Calculated properties

Task: estimate the r2SCAN result for Co on Si's site in 3C-SiC (space group F-43m) (remark: this charge state isn't settled).
Answer: nearest-neighbor Co-C distance (charge state -1) 1.95 Å and off-centre displacement of the Co atom at charge -1 0.00 Å